Simulation summary

[r2SCAN with HSE06 band edges] KBaYSi2O7 (P21/c) (remark: only lower bounds): p-type pinning level above the valence band edge = 1.57 eV, n-type Fermi-level limit below the conduction band edge = 1.46 eV